DFT results

| Compound | Symmetry | Case | Functional | Remark | Result |
|---|---|---|---|---|---|
| CsErTe2 | P63/mmc | - | a model fitted to full electron-phonon transport (PBEsol, on bands fitted to HSE06's) | - | optimal orientation-averaged p-type S²σ from a model fitted to full e-ph matrix elements 9.6 μW/(cm K²) |
| Al$_5$As$_3$Se$_3$ | No. 8 | carriers: holes | a model fitted to full electron-phonon transport (PBEsol, on bands fitted to HSE06's, with spin-orbit coupling) | not converged | optimal orientation-averaged p-type S²σ from a model fitted to full e-ph matrix elements 3.6 μW/(cm K²) |
| monoclinic silver(I) carbonate | - | - | a model fitted to full electron-phonon transport (PBEsol, on bands fitted to HSE06's) | not converged | optimal orientation-averaged p-type S²σ from a model fitted to full e-ph matrix elements 5.2 μW/(cm K²) |
| Al$_2$CS | No. 122 | - | a model fitted to full electron-phonon transport (PBEsol, on bands fitted to HSE06's, with spin-orbit coupling) | - | optimal orientation-averaged p-type S²σ from a model fitted to full e-ph matrix elements 23 μW/(cm K²) |
| In$_2$Cd$_3$S$_6$ | No. 8 | carriers: holes | a model fitted to full electron-phonon transport (PBEsol, on bands fitted to HSE06's, with spin-orbit coupling) | - | optimal orientation-averaged p-type S²σ from a model fitted to full e-ph matrix elements 5.5 μW/(cm K²) |
| CdMgSi$_2$P$_4$ | No. 82 | - | a model fitted to full electron-phonon transport (PBEsol, on bands fitted to HSE06's, with spin-orbit coupling) | not converged | optimal orientation-averaged p-type S²σ from a model fitted to full e-ph matrix elements 8.9 μW/(cm K²) |
| AlInTe$_3$ | No. 9 | - | a model fitted to full electron-phonon transport (PBEsol, on bands fitted to HSE06's, with spin-orbit coupling) | - | optimal orientation-averaged p-type S²σ from a model fitted to full e-ph matrix elements 6.1 μW/(cm K²); n-type PF_max (averaged over directions, model fitted to full electron-phonon matrix elements) 5.9 μW/(cm K²) |
| Au$_3$Cs$_3$P$_2$ | No. 166 | - | a model fitted to full electron-phonon transport (PBEsol, on bands fitted to HSE06's, with spin-orbit coupling) | - | optimal orientation-averaged p-type S²σ from a model fitted to full e-ph matrix elements 3.1 μW/(cm K²) |
| ZrCl2 | P63/mmc | - | a model fitted to full electron-phonon transport (PBEsol, on bands fitted to HSE06's, with spin-orbit coupling) | - | optimal orientation-averaged p-type S²σ from a model fitted to full e-ph matrix elements 88 μW/(cm K²) |
| Si$_2$S$_3$ | No. 62 | - | a model fitted to full electron-phonon transport (PBEsol, on bands fitted to HSE06's) | - | optimal orientation-averaged p-type S²σ from a model fitted to full e-ph matrix elements 7.9 μW/(cm K²) |
| cubic zinc sulphide | - | - | a model fitted to full electron-phonon transport (PBEsol, on bands fitted to HSE06's, with spin-orbit coupling) | - | optimal orientation-averaged p-type S²σ from a model fitted to full e-ph matrix elements 11 μW/(cm K²) |
| CdZn3S4 | P-43m | - | a model fitted to full electron-phonon transport (PBEsol, on bands fitted to HSE06's, with spin-orbit coupling) | - | optimal orientation-averaged p-type S²σ from a model fitted to full e-ph matrix elements 11 μW/(cm K²) |